Simulation summary

r²SCAN predicts that H_O (one H on an O site) in amorphous InGaZnO₄ (charge -1, with H bonded to Ga at 1.60 Å, Ga at 2.12 Å, and 2.47 Å from the nearest O) (remark: a learned potential made the glass; this method's wavenumbers just missed their lab check) has a harmonic ν_max of H of 1729 cm-1 and a Bader net charge on hydrogen of -0.47 e.